r2SCAN predicts that B on Si's site next to interstitial C in diamond cubic Si (space group Fd-3m) (charge -1) (remark: such values missed their lab check; one k-point can split like atoms by about 0.3 eV; the frozen core may make Si's shifts 10 to 20% too large) has an initial-state Si 2p core-level shift (CLS) in binding energy vs. pristine bulk, mean over 2 atoms 2.2 Å from the defect centre of -0.12 eV, a Si 2p EB(defective) − EB(pristine) in the initial-state picture for an atom 2.4 Å from the defect centre of -0.51 eV, a Si 2p EB(defective) − EB(pristine) in the initial-state picture for an atom 2.5 Å from the defect centre of -0.55 eV, a Si 2p EB(defective) − EB(pristine) in the initial-state picture for an atom 3.6 Å from the defect centre of -0.11 eV, a Si 2p EB(defective) − EB(pristine) in the initial-state picture for an atom 3.7 Å from the defect centre of -0.11 eV and an initial-state Si 2p core-level shift (CLS) in binding energy vs. pristine bulk, mean over 4 atoms 3.8 Å from the defect centre of -0.41 eV.